First-principles data

Calculations on TiFe4Si3 in P4/mmm with HSE06 + SOC yield a undoped Seebeck coefficient with scattering by density of states (600 K) of 900 μV/K and a undoped Seebeck coefficient with scattering by density of states (900 K) of 618 μV/K. With r2SCAN+rVV10, we obtain for IrMoSe4 in P1 an elastic constant (C45) of 0.9 GPa, an elastic constant (C46) of -0.3 GPa and an elastic constant (C56) of 14.4 GPa.